DFT results

When CsRb3Rh2Sb4 (Amm2, #38) is calculated with PBEsol+DMFT, the largest persistent d-electron local moment in the paramagnet is 0.167 Bohr magnetons, the maximum equal-time d-shell moment is 1.152 Bohr magnetons and the quasiparticle mass enhancement factor m*/mb is 1.185.

When tetrataenite (NiFe) is calculated with PBEsol+DMFT, the largest persistent d-electron local moment in the paramagnet is 2.075 Bohr magnetons and the maximum equal-time d-shell moment is 2.498 Bohr magnetons.

We ran PBEsol+DMFT on Fe3CoMn2 (C2/m, #12) ((001)-plane biaxial strain: +1.6%, cell clamped out of plane) and found that its largest persistent d-electron local moment in the paramagnet is 1.148 Bohr magnetons, its maximum equal-time d-shell moment is 2.373 Bohr magnetons and its quasiparticle mass enhancement factor m*/mb is 2.220.

When TiSn2S6 (P-31m) is calculated with PBEsol+DMFT, the largest persistent d-electron local moment in the paramagnet is 0.014 Bohr magnetons and the maximum equal-time d-shell moment is 1.383 Bohr magnetons.

We ran PBEsol+DMFT on SrRhO3 (P63/mmc, #194) and found that its largest persistent d-electron local moment in the paramagnet is 0.189 Bohr magnetons, its maximum equal-time d-shell moment is 1.351 Bohr magnetons and its quasiparticle mass enhancement factor m*/mb is 1.146.

When Co3Ga2 (P4/mmm) is calculated with PBEsol+DMFT, the largest persistent d-electron local moment in the paramagnet is 1.612 Bohr magnetons and the maximum equal-time d-shell moment is 1.882 Bohr magnetons.

When W3Ta2TiAl2 (Pm) is calculated with PBEsol+DMFT, the largest persistent d-electron local moment in the paramagnet is 0.174 Bohr magnetons, the maximum equal-time d-shell moment is 1.607 Bohr magnetons and the quasiparticle mass enhancement factor m*/mb is 1.031.

We ran PBEsol+DMFT on RhPt3 (Pmmn, #59) and found that its largest persistent d-electron local moment in the paramagnet is 0.274 Bohr magnetons, its maximum equal-time d-shell moment is 1.313 Bohr magnetons and its quasiparticle mass enhancement factor m*/mb is 1.113.